r²SCAN predicts that Si_As in Cs₂Sr₂PAs (P4mm, No. 99) (25% Si) has a cell spin magnetic moment of 1 μB.

r2SCAN+rVV10 gives a nanosheet of TaMoS₃Te (P2/m, No. 10) (1 layer) (remark: doubtful) a work function Φ of 5.02 eV.